Calculated properties

rhombohedral double perovskite Sr$_2$CrOsO$_6$ / r2SCAN meta-GGA / calculated least direct gap 1.45 eV